Formula  Symmetry  Theory  Remark  Result
Ge<sub>2</sub>LaMg<sub>2</sub>  #164  WC  doubtful: it includes the strain energy of another functional's geometry  formation enthalpy -0.5 eV/atom
ScAlN2  P-4m2  WC  -  calculated band gap 2.1 eV